- hydrogen interstitial defect in a-In-Ga-O, In/Ga = 1/1, independent structural model 2 with 180 atoms: r2SCAN + transition-state theory (remark: a learned potential made the glass; the activation energy is too high, to judge by measurements) log10 of the defect diffusion coefficient in cm²/s for charge state +1 at 100 °C -18.1, log10 of the defect diffusion coefficient in cm²/s for charge state +1 at 200 °C -14.6, log10 of the defect diffusion coefficient in cm²/s for charge state +1 at 300 °C -12.4, log10 of the defect diffusion coefficient in cm²/s for charge state +1 at 400 °C -10.8
- Gd-doped polar orthorhombic Hf0.5Zr0.5O2 (Pca2₁) with Gd on 6.25% of cation sites and charge-compensating vacancies on 1.56% of O sites, (001) film, +1% epitaxial strain, one Hf15Zr15Gd2O63 SQS supercell: r2SCAN+rVV10 ρ 8.095 g/cc, effective polar phonon wavenumber 291 1/cm
- a-In–Ga–Zn–O with cation ratio In:Ga:Zn = 2:1:2, H atom (neighbours Zn at 1.61 Å (which has 2 O), In at 1.83 Å (4 O); nearest O at 2.48 and 2.81 Å) at an O vacancy holding one H (charge 0; as H on metal; the missing O was bonded to 2 In and 1 Zn; nearest metals Zn at 1.8 Å, In at 2.1 Å, In at 2.4 Å, Zn at 2.9 Å and Ga at 3.6 Å): HSE06 on r2SCAN geometries (remark: not checked against measurements; a learned potential made the glass; this form is never the stable one in HSE06) A_iso(¹H) 61.5 MHz, principal hyperfine parameter Aii of ¹H (smallest in magnitude) 58.9 MHz, principal value of A(¹H) with the second-largest magnitude 60.1 MHz, largest-magnitude principal value of the ¹H hyperfine tensor 65.5 MHz
- bare W(110) surface, reaction [C4H7O]* + Mo(NtBu)2(NMe2)2 → NMe2* + [C4H7O]Mo(NtBu)2(NMe2)* (Mo(NtBu)2(NMe2)2 = bis(tert-butylimido)bis(dimethylamido)molybdenum) at a full inhibitor layer of butanal (bound by butanal → C4H7O* + ½ H2; 4.0 per nm²), less one molecule per cell,, surface cell area 1.48 nm²: r2SCAN+rVV10 (remark: not checked against measurements) adsorbed-product state energy with respect to the isolated reactants -0.43 eV
- aluminum nitride (P6_3mc), glide on (10-10) with slip vector 1/3[-12-10], glide-plane interlayer distance 1.82 Å, stretched 3% perpendicular to the slip plane, enthalpy at that constant normal stress: LDA on r2SCAN geometries (remark: not checked against measurements) unstable stacking-fault energy, relaxed only along the normal 2368 mJ/m²
- β-phase Si3N4(0001) with surface group densities of 6.0 nm⁻² (NH2) and 6.0 nm⁻² (NH), reaction Hf-N-H* + SiH2Cl2 → Hf-N-SiH2Cl* + HCl (next cycle's ligand exchange; following N-H* + HfCl4 → N-HfCl3* + HCl and then N-HfCl3* + NH3 → N-HfCl2(NH2)* + HCl and then N-HfCl2(NH2)* + NH3 → N-HfCl(NH2)2* + HCl and then N-HfCl(NH2)2* + NH3 → N-Hf(NH2)3* + HCl; the grafted Hf is bonded to one N and two NH2 of the surface), 1.50 nm² supercell: ωB97M-V//r2SCAN+rVV10 (remark: not checked against measurements; other bonds change too) reaction energy ΔE, separated reactants → separated products -0.26 eV, E(adsorbed products) − E(separated reactants), before desorption -1.16 eV, energy required to desorb the gaseous product 0.91 eV
- dissociative electron ionisation of an isolated MoO2(OH) molecule giving neutral MoO(OH), O⁺ and 2 outgoing electrons: CCSD(T)//ωB97X-D3(BJ) (remark: not checked against measurements; a large triples correction) 0 K thermochemical limit for the reaction 19.89 eV
- bare Cu(100), ordered monolayer of the phosphonic acid C12H11O3P (R-PO(OH)2 → RPO3H* + ½ H2, R = biphenyl-4-yl), 3.94 molecules per nm², 2 per cell: r2SCAN+rVV10 on rev-vdW-DF2 geometries (remark: this kind of calculation missed its lab check; such changes were mostly too negative) ΔWF upon coating -1.78 eV
- gas-phase ligand-transfer reaction leading from TiCl4 + Al(N(CH3)2)3 to Ti(N(CH3)2)Cl3 + Al(N(CH3)2)2Cl: r2SCAN-D4//ωB97X-D3(BJ) (remark: not checked against measurements) enthalpy of reaction at 298 K -51.5 kJ mol⁻¹
- gas-phase dissociative ionization e⁻ + (SiMe2OMe)2O → (CH3)2SiOSi(CH3)2OCH3⁺ (rearranged) + OCH3 + 2 e⁻, parent molecule: 1,3-dimethoxytetramethyldisiloxane: B2GP-PLYP-D3(BJ)//ωB97X-D3(BJ) (remark: not checked against measurements) 0 K thermochemical limit for the reaction 9.97 eV
- nickel disilicide (Fm-3m), free-standing (110) slab, 0.76 nm thick,, conduction along [1-10] at 300 K, 4 atomic planes thick: PBEsol on rescaled r2SCAN geometries (remark: not checked against measurements) G_ball/W 4.90 G₀/nm, ballistic Landauer conductance per cross-sectional area G/A 0.498 ×10¹⁵ S/m², conductance per unit cross section relative to bulk in the ballistic limit 0.853, electrical conductivity normalized to the bulk value for the same constant relaxation time 0.846
- YAG (yttrium aluminum garnet), P_O: r2SCAN with HSE06 band edges (remark: such peaks were too low in GaN; this method missed its lab check on levels) PL band maximum ħω_max for radiative capture of a VBM hole in charge state -1 2.92 eV
- substitutional C at a top-layer Si site of the Si-terminated CoSi2(111) surface: rev-vdW-DF2 C z-coordinate relative to the top atoms of the clean slab (positive towards vacuum) -0.33 angstrom, shift of C from its lattice site 0.66 angstrom, nearest-neighbor C–Co distance 1.81 angstrom, nearest-neighbor C–Si distance 2.03 angstrom, QTAIM charge of C -0.86 e, maximum host-atom displacement 0.21 angstrom
- Ga2O3 in the amorphous phase, Ga atom (bonded to 5 O and 1 H; to 5 O without the defect; 2.06 Å from the defect) at interstitial H (charge -1; as H on metal; nearest metals Ga at 1.6 Å, Ga at 2.1 Å, Ga at 2.8 Å, Ga at 2.8 Å and Ga at 3.5 Å): LAK on r2SCAN geometries (remark: such values missed their lab check; a learned potential made the glass; usually not the lowest form at this charge) ⁷¹Ga quadrupole coupling C_Q (eQV_zz/h) 10.0 MHz
- electron-impact ion-pair formation of Re⁺ and I⁻ from gas-phase ReI: r2SCAN-D4//ωB97X-D3(BJ) (remark: not checked against measurements; a ground state's spin is unsure) 0 K thermochemical limit for the reaction 6.88 eV
- amorphous ternary oxide containing indium and zinc in a mole ratio of 1 to 3, In atom (bonded to 4 O; to 5 O without the defect; 2.40 Å from the defect) at an O vacancy holding two H (charge 0; as two H on metals; the missing O was bonded to 2 In and 2 Zn; nearest metals Zn at 1.9 Å, Zn at 2.3 Å, In at 2.4 Å, In at 2.6 Å and Zn at 2.7 Å): LAK on r2SCAN geometries (remark: such values missed their lab check, which had only other elements; a learned potential made the glass; includes a lasting rearrangement of the glass) nuclear quadrupole interaction constant C_Q(¹¹⁵In) -157 MHz